DFT results

Hg₂SeTe [R3m, no. 160] by Stillinger-Weber (force field) -> volume per atom 30.8 Å^3/atom
VNb₂N₃ [P6̄m2, no. 187] by LDA -> volume per atom 9.8 Å^3/atom
In₂Ir [Fddd, no. 70], +0.8% biaxial strain parallel to (010) by PBE -> volume per atom 20.7 Å^3/atom
Pt₃TiS₆Se₂ [P3m1, no. 156] by PBE+D3(BJ) -> volume per atom 18.5 Å^3/atom
Pt₃Co₃Fe₂ [P4̄m2, no. 115], -1.6% biaxial strain parallel to (001) by CHGNet 0.3.0 (machine-learned potential) -> volume per atom 12.9 Å^3/atom
Co₄SiGe₃ [R3, no. 146], +2% biaxial strain parallel to (0001) by PET-OMat-S (machine-learned potential) -> volume per atom 12.4 Å^3/atom
Nb₂ZrHfN₄ [Pmm2, no. 25] by PBEsol -> volume per atom 11.0 Å^3/atom
SnIn₃Au₂ [R3̄m, no. 166], R3̄m-ordered, unlike-pair fraction 50% by PBEsol -> volume per atom 23.6 Å^3/atom